DFT results

(001)-oriented polar orthorhombic Hf0.5Zr0.5O2 (space group Pca2_1) between short-circuited titanium-terminated TiN(111) electrodes, 8 cation planes thick, ordered alloy, rock-salt TiN strained to fit the film, abrupt single-domain model, polarization counted from cubic fluorite, with W in place of all the outermost cations and 1 O added for each outermost cation at its top interface, polarized away from the top interface; r2SCAN+rVV10 (remark: not checked against measurements; the film became distorted at an interface); film-center-to-bulk ratio of out-of-plane polarization 68 %
shorted parallel-plate capacitor made of (0001)-oriented WZ Al0.67Sc0.33N and (111)-oriented, titanium-terminated TiN electrodes, 8 cation planes thick, ordered alloy with zigzag chains of the rarer cation, rock-salt TiN strained to fit the film, abrupt single-domain model, with 1/3 H added for each outermost cation at its top interface, polarized toward the top interface; r2SCAN+rVV10 (remark: not checked against measurements; the electrode is strained by up to 5.6%); film-center-to-bulk ratio of out-of-plane polarization 104 %
a shorted capacitor of polar (Pca21) Hf0.5Zr0.5O2 (111) between Ru(0001) electrodes, 6 cation planes thick, ordered alloy, hcp Ru strained to fit the film, abrupt single-domain model, polarization counted from cubic fluorite, with Mg in place of all the outermost cations and 1 O removed for each outermost cation at its top interface, polarized away from the top interface; r2SCAN+rVV10 (remark: not checked against measurements); film-center-to-bulk ratio of out-of-plane polarization 71 %
short-circuited metal-insulator-metal stack (metal: Pt(111), insulator: wurtzite Al0.67Sc0.33N(0001)), 8 cation planes, zigzag-chain alloy, strained fcc platinum electrodes, atomically sharp interfaces, single domain, Ru interlayer substituting the first metal plane of the top electrode, polarization pointing away from the top electrode; r2SCAN+rVV10 (remark: not checked against measurements; an electrode reconstructed); film-center-to-bulk ratio of out-of-plane polarization 103 %